crystal  symmetry  case  theory  remark  nearest F–Pd separation [Å]  distance from F to the nearest ideal Pd lattice site (vacant) [Å]
Pd (palladium)  Fm3̄m, no. 225  vacancy-trapped fluorine, F in 12-fold Pd coordination  DFT-r2SCAN  run without spin, though r2SCAN would give the crystal moments  2.52  0.33